Crystal, Symmetry, System, Functional, Remark, CBM effective mass [m_e], expt.
WMo3Te8, "Pmm2, orthorhombic", -, r2SCAN+rVV10, doubtful, 0.51, -
Zn2SSe, "P3m1, trigonal", -, r2SCAN, -, 0.17, -
Cs2InSbBrCl5, I4mm, -, PW91, -, 0.24, -
tantalum(V) oxide, "Pmmn, orthorhombic", uniaxial strain ε = -1.5% along [010], PBE, -, 0.50, -
gallium niobate, "Pmc2_1, orthorhombic", "[100], [010] shear strain component = +2.25%", PBE, doubtful, 2.33, -
tetragonal SiS2, I-42d, -, rev-vdW-DF2, -, 0.45, -
GeSnSi4N8, P1, +1.2% uniaxial strain along [100], GFN1-xTB (tight binding), -, 0.76, -
CsRbPtI6, "F-43m, cubic", -2.4% (111) biaxial strain, r2SCAN, -, 0.35, -
YIn2AlO6, R3, +0.8% uniaxial strain along [0001], PBE, -, 0.29, -
GeSi13, "R3m, rhombohedral", +2% (0001) biaxial strain, PBE, -, 0.29, -
Si2GeO6, "C222, orthorhombic", -, PBE, -, 0.54, -
YGaN2, "P-4m2, tetragonal", -, PBE, -, 0.22, -
zinc(II) selenide, -, uniaxial strain ε = -1.2% along [110], PBEsol, -, 0.09, "unstrained ZnSe (zincblende, F-43m): electron mass = 0.14 m_e (300 K)"
SnSi5, "P31m, trigonal", -, PW91, -, 0.28, -
BaCaSn2O6, "Imm2, orthorhombic", -, PBEsol, -, 0.33, -
Cu4Al3GaO8, "P-3m1, trigonal", -, PBEsol, -, 0.71, -